Crystal  Case  Functional  Remark  Electronic energy change of the reaction, ΔE [eV]  Free energy change of the reaction at 200 °C, 1 bar of each gas [eV]  Free energy change of the reaction at 300 °C, 1 bar of each gas [eV]  Free energy change of the reaction at 400 °C, 1 bar of each gas [eV]
reaction Rh(hfac)(CO)2(g) + CH3CH(CH3)OH(g) → Rh(s) + 1/2 Hhfac(g) + CH3C(CH3)O(g) + CHF3(g) + 1/4 C2H4(g) + 3 CO(g)  Hhfac: hexafluoroacetylacetone (enol), hfac: hexafluoroacetylacetonate  rev-vdW-DF2  this method missed its lab check, putting depositions too far uphill  2.39  -0.78  -1.38  -1.96